DFT results

[PBE] monoclinic TiSi2O6 in No. 5: atomic volume = 15.3 Å3/atom
[PBE+U] CsRb2MnF7 in P4/mbm: formation energy per atom = -2.92 eV per atom
[PBE+D3(BJ)] monoclinic AsPSe3 in No. 12: atomic volume = 21.8 Å3/atom
[PBEsol] LaBiAl2O6 in R32, +1% biaxial strain in the (0001) plane: atomic volume = 10.9 Å3/atom
[AM05] hexagonal ordered W0.25Mo0.75N in No. 186, at 2.5 GPa: density of states within about 0.4 eV of the Fermi energy = 0.392 states/eV per atom
[r2SCAN] wurtzite ZnO: GH = 36.42 GPa, E_VRH = 101.0 GPa, single-crystal elastic constant C11 = 196.1 GPa, single-crystal elastic constant C12 = 137.3 GPa, single-crystal elastic constant C13 = 109.4 GPa [measured: shear modulus 44.3 GPa, Young's modulus 125 GPa (ceramic, approximate, extrapolated to zero porosity, ultrasonic velocity), C11 209.7 GPa (zincite, single crystal, 298 K), C12 121.1 GPa (single crystal), C13 105.1 GPa (zincite, single crystal, 298 K)]
[PBEsol] BiSbSe3, sheet, +0.75% biaxial strain in its plane: average nearest-neighbor distance = 2.853 angstrom, thickness d from the bottommost to the topmost atom = 6.863 angstrom, shortest Bi–neighbor distance in the first coordination shell = 2.842 angstrom, longest Bi–neighbour distance in the first coordination sphere = 3.054 angstrom
[PET-OMAD-S (machine-learned potential)] trigonal Ga2NAs in No. 156: atomic volume = 16.6 Å3/atom